Calculations on caesium tetrafluoroaluminate in P$\bar{6}$2m with DFT-r2SCAN yield a density of 4.07 g/cm³, an energy above competing phases of -15 meV/atom and a cohesive energy of 4.95 eV/atom.
With r2SCAN+rVV10, we obtain for rock-salt CaTe in Fm-3m a density of 4.35 g/cm³, an energy above competing phases of -998 meV/atom and a cohesive energy of 4.29 eV/atom. Experimentally, it has a density of 4.33 g/cm³ (B1) and a cohesive energy of 662 kJ/mol (heats of formation).